Computed values

With HSE06, we obtain for MgCdSe2 in R3m a calculated Eg^dir of 2.293 eV.
Calculations on YNbO4 in C2/m with r²SCAN+D3(BJ)-ATM yield a calculated Eg^dir of 4.366 eV. Measurements on YNbO4 (C2/c) find an optical gap of 4.1 eV (absorbance spectrum).
Calculations on KBaSrO6I in R3 with CAM-B3LYP yield a calculated Eg^dir of 7.015 eV.
With HSE06, we obtain for lithium niobate-type MgTiO3 (-1.5% strain along [0001], no Poisson relaxation) a calculated Eg^dir of 5.263 eV. In experiments on unstrained MgTiO3 (R-3), the band gap is 3.7 eV (298 K).
Calculations on Ba2MgF6 in P-3m1 with DD-RSH-CAM yield a calculated Eg^dir of 13.45 eV.
With LDA, we obtain for In4Se3S in R3m (ε_[11-20] = +0.5%, uniaxial) a calculated Eg^dir of 0.307 eV.
With SCAN0, we obtain for AgZn2InSe4 in I-42m (-1.5% isotropic strain within the (001) plane) a calculated Eg^dir of 2.397 eV, a strain energy per atom of 2.272 meV atom⁻¹ and a ⟨σ∥⟩ (tension positive) of -0.954 GPa.
Calculations on wurtzite ZnSe in P63mc (+3% uniaxial strain along [1-100]) with HSEsol yield a calculated Eg^dir of 2.193 eV. Measurements on unstrained ZnSe (wurtzite, P63mc) find a band gap of 2.8 eV.